First-principles data

orthorhombic HfCo6Ga6 (space group Immm) was studied in r²SCAN, where its density equals 9.15 g cm⁻³, its energy relative to competing phases equals 16 meV/atom, its cohesive energy per atom equals 4.24 eV atom⁻¹ and its Fermi-level density of states equals 0.25 per eV per atom. Within r²SCAN+rVV10, tetragonal Cu2IO6 (space group P42/mnm) is found to have a volume per atom of 10 A^3/atom. hexagonal TiCrGe (space group P-62m) was studied in r²SCAN+rVV10, where its formation energy equals -0.5 eV atom⁻¹. rhombohedral Cs2CaYBr6 (space group R3m) was studied in r²SCAN, where its density equals 3.92 g cm⁻³, its energy relative to competing phases equals 41 meV/atom and its cohesive energy per atom equals 3.66 eV atom⁻¹. Within r²SCAN, tetragonal SrCu2Sb2 (space group P4/nmm) is found to have a bulk modulus B0 of 67 GPa. monoclinic CaAl2Cl8 (space group C2/c) was studied in r²SCAN+rVV10, where its volume per atom equals 27 A^3/atom. Within PET-MAD corrected by r²SCAN, rhombohedral Si3KrO6 (space group R-3m) (temperature: 1200) is found to have a mean linear thermal expansion coefficient from 300 to 1200 K by molecular dynamics with a DFT-corrected potential of -0.6 ×10⁻⁶ K⁻¹, a max-to-min spread Δα of the lattice-parameter expansion coefficients between 300 and 1200 K in MD simulations using a DFT-corrected interatomic potential of 0.7 ×10⁻⁶ K⁻¹ and a magnitude of the mean CLTE, 300 K to 1200 K of 0.6 ×10⁻⁶ K⁻¹. orthorhombic PdBi (space group Cmcm) was studied in r²SCAN, where its net spin moment equals 0.0 μ_B/atom.